We ran DFT (PBEsol) on rhombohedral CoIn$_{2}$TiO$_{6}$ [R3, #146] and found that its lattice constant a is 5.286 Å, its lattice constant c is 14.01 Å, its density is 6.354 g/cm³, its mean distance to the nearest neighbour is 1.985 Å, its shortest distance from Ti to its first shell of neighbours is 1.903 Å and its longest distance from Ti to its first shell of neighbours is 2.082 Å.

We ran SCAN+rVV10 on monoclinic LuAgTeSe [P2/m, #10] and found that its formation energy is -1.1 eV per atom.

When hexagonal Cd$_{3}$PdGa$_{3}$Sn$_{2}$ [P-62m, #189] is calculated with r2SCAN meta-GGA, the volume is 22 Å³ per atom.

We ran r2SCAN meta-GGA on rhombohedral CuInSi$_{2}$O$_{6}$ [R3, #146] and found that its formation energy is -2.2 eV per atom.